* 4H-SiC (P63mc) with P on 1.56% of the C sites (7.6×10²⁰ cm⁻³), periodic array of neutral dopants, site beside 4 Si (hexagonal), at the undoped r2SCAN lattice, a competing form, moved to the site beside 4 Si (quasi-cubic), site symmetry 3m: DFT (r2SCAN) (remark: not checked against measurements) energy above the most stable configuration (3m site symmetry) 0.01 eV, mean bond distance between the phosphorus atom and its first neighbours 2.146 Å, smallest first-neighbour distance around phosphorus 2.145 Å, longest P nearest-neighbor bond length 2.148 Å, P off-centering distance 0.02 Å